Computed values

## Fe3CoPd2 [C2/m]
EAM (force field) results
average volume per atom: 13 Å3/atom

## ordered Sr0.5Ca0.5Mg2Al2N4 [P1]
hybrid DFT (HSE06) results
calculated lowest direct band-gap energy E_dir: 3.706 eV

## ZnAu2SiS4 [Pc]
r²SCANh results
calculated lowest direct band-gap energy E_dir: 3.184 eV

## gray Se, +4.5% shear strain between [11-20] and [0001]
rev-vdW-DF2 results
remark: doubtful: it relaxed to a cell whose proportions differ from the given one's by over 8%
conduction-band effective mass: 0.10 m0

## ZnMn2TiO6 [R3]
DFT-PBEsol results
theoretical density: 5.360 g/cm3
mean nearest-neighbour distance: 1.906 Å
unit cell dimension a: 4.978 Å
cell length c: 13.82 Å
mean bond length between the Zn site and its 6 nearest neighbours: 2.137 Å

## Pd2BaO4 [P2_1/m]
N12-SX results
calculated energy gap: 2.4 eV

## CoNi2Ga [P4/mmm]
optB88-vdW+SOC results
mean density of states in a window of roughly ±0.2 eV centred on E_F: 1.105 states/eV per atom
largest atomic spin magnetic moment: 1.139 μB
maximum absolute m_orb over all atomic sites: 0.084 μB

## Ag5Si [Amm2]
optB86b-vdW results
mean density of states in a window of roughly ±0.2 eV centred on E_F: 0.318 states/eV per atom